Computed values

When triclinic iron(III) oxide (Fe2O3) in P1 is calculated with r2SCAN+U, the crystal density is 5.01 g/cc and the formation energy ΔEcp relative to the most competing phases is 77 meV atom⁻¹. In experiments on Fe2O3 (α (hematite), R-3c), the density is 5.26 g/cm³.
We ran r2SCAN+rVV10 on monoclinic HgBe4Se5 (mercury beryllium selenide) in Cc and found that its magnetic moment is 0.00 μB/atom.
When K3MgHf2Ti2Te10 in P-1 is calculated with r2SCAN meta-GGA, the crystal density is 5.04 g/cc, the formation energy ΔEcp relative to the most competing phases is 16 meV atom⁻¹ and the cohesive energy is 3.77 eV atom⁻¹.
When orthorhombic La3Si3Sb in Cmcm is calculated with r2SCAN meta-GGA, the V/N is 27.0 A^3/atom.
When beta-Ge3N4 in P63/m is calculated with r2SCAN meta-GGA, the V/N is 12.3 A^3/atom.
When monoclinic LuZrO3F in P21 is calculated with r2SCAN meta-GGA, the elastic shear modulus is 79 GPa and the elastic modulus (E) is 204 GPa.
When orthorhombic YMoAlC (yttrium molybdenum aluminum carbide) in Amm2 is calculated with r2SCAN meta-GGA (remark: the magnetic order is undecided), the maximum local magnetic moment is 0.13 Bohr magnetons, the μ0M is 0.04 T, the abs(P(EF)) is 0.00 % and the energy by which FM order is favored over the best competing order is 4 meV per magnetic atom.
We ran r2SCAN+U+rVV10 on tetragonal CoSbO2(PO4) in I41/amd and found that its V/N is 11.1 A^3/atom.
When trigonal Li2Fe2Os2O9 (lithium iron osmium oxide) in P-3c1 is calculated with r2SCAN meta-GGA, the crystal density is 7.16 g/cc and the cohesive energy is 5.17 eV atom⁻¹.
We ran r2SCAN meta-GGA on rhombohedral Fe3IrO6 (iron iridium oxide) in R-3 and found that its compression modulus is 207 GPa.
When Bi3GaSe6 in P21/m is calculated with r2SCAN+rVV10, the V/N is 28.3 A^3/atom.
When monoclinic Ti2RuO6 (titanium ruthenium oxide) in P21/c is calculated with r2SCAN+U, the magnetic moment is 0.00 μB/atom.
We ran r2SCAN+rVV10 on monoclinic CoMnSe3 (cobalt manganese selenide) in C2/m and found that its crystal density is 6.33 g/cc, its formation energy ΔEcp relative to the most competing phases is 72 meV atom⁻¹, its cohesive energy is 3.83 eV atom⁻¹ and its density of states at the Fermi energy is 0.29 per eV per atom.
When cubic NaLaV2O6 (sodium lanthanum vanadium oxide) in Fm-3m (double counting: following, bands: r2scan, kelvin: 600) is calculated with r2SCAN+DMFT at 600 K, the share of the density of states projected onto magnetic ions at the poorer gap edge in dynamical mean-field theory (0 if there is no gap or a wide band sets it) is 0.00 %.
We ran r2SCAN+U on hexagonal CuFeRh2O5 (copper iron rhodium oxide) in P63/mmc and found that its crystal density is 6.60 g/cc and its formation energy ΔEcp relative to the most competing phases is 35 meV atom⁻¹.
When monoclinic Ga2Se2S in Cc is calculated with r2SCAN+rVV10, the compression modulus is 38 GPa.